PBE0-D3(BJ)/SMD//B3LYP-D4 gives the aqueous cleavage of the Si-N bond of SiF3-N(SiH3)2 (a cluster model of silicon nitride) by water (helped by NH3) (3 further explicit waters, etchant at 1 mol/L, associative path) (remark: this method missed its lab check) a Gibbs free energy of the product complex relative to the separated reactants at 25 °C of -60.6 kJ/mol.

ωB97M-V/SMD//B3LYP-D4 gives Si-O bond breaking by H₃PO₄(aq) in SiO₂ modeled as a Si(OH)₂F-OSi(OH)₃ cluster (3 additional explicit water molecules, 1 M etchant, associative mechanism) (remark: this method missed its lab check) a Gibbs free energy of the product complex relative to the separated reactants at 25 °C of 38.3 kJ/mol.

LC-ωPBE-D3(BJ)/SMD//B3LYP-D4 gives the aqueous cleavage of the Si-C bond of SiF3-CH3 (a cluster model of a low-k organosilicate) by water (4 further explicit waters, in pure water, associative path) (remark: this method missed its lab check) a Gibbs free energy of the product complex relative to the separated reactants at 25 °C of -56.2 kJ/mol.

DLPNO-CCSD(T)/CBS//B3LYP-D4 plus ωB97M-V/SMD solvation predicts that Si–Sn bond cleavage in SiH₃-SnH₃ (a cluster model of SiGeSn) by F⁻ in aqueous solution (3 additional explicit water molecules, 1 M etchant, associative mechanism) (remark: this method missed its lab check) has a Gibbs free energy of the product complex relative to the separated reactants at 25 °C of -8.6 kJ/mol.